DFT results

short-circuited TiN(111)/Hf<sub>0.5</sub>Zr<sub>0.5</sub>O<sub>2</sub>(001)/TiN(111) capacitor with a polar Pca2_1 film and N-terminated electrodes, 10-cation-plane film, ordered alloy, TiN (rock salt) strained in-plane to the film, abrupt interfaces, single domain, P referenced to cubic fluorite, plane 1 at the interface P points away from by r2SCAN+rVV10 (remark: not checked against measurements; an electrode reconstructed) → local cation–anion polar displacement normal to the interface at cation plane 8 0.37 angstrom, local cation–anion polar displacement normal to the interface at cation plane 9 0.38 angstrom